DFT results

cubic GaP, pair made of a P vacancy and Zn substituting for Ga (V<sub>P</sub>–Zn<sub>Ga</sub>), charge +1, spin 1/2, about C3v symmetry, nucleus: Zn with 3 P at 2.30 Å, part of the defect, 4.32 Å from the atom with the most spin by DD-PBE0 on HSE06 geometries (remark: this charge is never the stable one) -> quadrupole coupling eQVzz/h of ⁶⁷Zn 59.3 MHz, net spin on the atom (in its Voronoi cell) 0.049 electrons
B4 ZnO, pair made of N substituting for O and Ag substituting for Zn (N<sub>O</sub>–Ag<sub>Zn</sub>), charge +1, spin 1/2, about Cs symmetry, nucleus: Zn with 3 O at 1.94 to 1.96 Å, 3.09 Å from the atom with the most spin, mean of 2 alike by hybrid DFT (HSE06) (remark: this charge is never the stable one; the ground state is unsure) -> quadrupole coupling eQVzz/h of ⁶⁷Zn 29.7 MHz, field-gradient asymmetry η 0.21, net spin on the atom (in its Voronoi cell) -0.091 electrons, net s spin on the atom (in its PAW sphere) -0.014 electrons, net p spin on the atom (in its PAW sphere) -0.020 electrons, net d spin on the atom (in its PAW sphere) -0.003 electrons
wurtzite AlN (P63mc), Zn on Al's site next to Zn on Al's site, charge -1, spin 1/2, about Cs symmetry, nucleus: Zn with 4 N at 1.99 to 2.04 Å, part of the defect, 2.03 Å from the atom with the most spin by r²SCAN on HSE06 geometries -> quadrupole coupling eQVzz/h of ⁶⁷Zn 20.1 MHz, net spin on the atom (in its Voronoi cell) 0.041 electrons
c-Si, pair made of substitutional Zn and substitutional Se (Zn<sub>Si</sub>–Se<sub>Si</sub>), charge +1, spin 1/2, about Cs symmetry, nucleus: Zn with 3 Si at 2.33 to 2.40 Å and 1 Se at 2.62 Å, part of the defect, 2.4 Å from the atom with the most spin by hybrid DFT (HSE06) (remark: probably depends on the cell's size; the sign means little, as η is near 1) -> quadrupole coupling eQVzz/h of ⁶⁷Zn -38.7 MHz, field-gradient asymmetry η 0.92
InGaZnO4 (P2/m), W on In's site next to Zn on Ga's site, Ga and Zn ordered in rows, charge 0, spin 1, on the In site with 6 O at a mean 2.19 Å, about Cs symmetry, nucleus: Zn with 4 O at 1.93 to 2.05 Å, 3.56 Å from the atom with the most spin, mean of 2 alike by DD-PBE0 on HSE06 geometries (remark: sensitive to the k-mesh) -> quadrupole coupling eQVzz/h of ⁶⁷Zn 11.6 MHz, net spin on the atom (in its Voronoi cell) 0.002 electrons
hexagonal GaN, pair made of Zn substituting for Ga and F substituting for N (Zn<sub>Ga</sub>–F<sub>N</sub>), charge 0, spin 1/2, about C1 symmetry, nucleus: Zn with 3 N at 1.96 to 1.98 Å and 1 F at 2.20 Å, part of the defect, 3.43 Å from the atom with the most spin by PBEsol on HSE06 geometries (remark: this charge is never the stable one) -> quadrupole coupling eQVzz/h of ⁶⁷Zn 53.2 MHz, net spin on the atom (in its Voronoi cell) 0.025 electrons